Calculated properties

Formula	Space group	Case	Method	Result
Ca4Te3Se	Pm-3m	-	PBE0@PBE	theoretical band gap 3.1 eV
rhombohedral MoIr	R-3m	(0001) biaxial strain, ε∥ = +4.5%, ε⊥ = 0	PBEsol	avg. NN distance rNN 2.798 Å; d_min(Ir–first shell) 2.798 Å; first-shell Ir bond distance (max.) 2.855 Å
tetragonal ZrSiS	P4/nmm	biaxial ε∥ = +1.2%, (001) plane	MACE-MPA-0+D3(BJ) (machine-learned potential)	strain energy 5.459 meV atom⁻¹; average of the two in-plane principal stresses (tension taken as positive) 4.439 GPa
monoclinic Pd4Au3Ag	C2/m	(100) biaxial strain, ε∥ = +3%, ε⊥ = 0	PBE	avg. NN distance rNN 2.886 Å; d_min(Pd–first shell) 2.873 Å; first-shell Pd bond distance (max.) 2.948 Å
tetragonal BaNiSnTe4	I-4	biaxial ε∥ = -0.75%, (001) plane	PET-MAD-S 1.6 (machine-learned potential)	V/N 31 Å³/atom
orthorhombic ZrScPb2	Pmmm	-	LDA	V/N 23 Å³/atom
orthorhombic Ru2IrAg	Pmm2	biaxial ε∥ = +1%, (001) plane	PET-OMAD-S (machine-learned potential)	V/N 14 Å³/atom
hexagonal LuRe6Sn6	P6/mmm	biaxial ε∥ = -2.4%, (0001) plane	PBEsol	near-Fermi-level density of states (DOS, window half-width ≈ 0.4 eV) 0.679 states/eV per atom; average of the two in-plane principal stresses (tension taken as positive) -10.05 GPa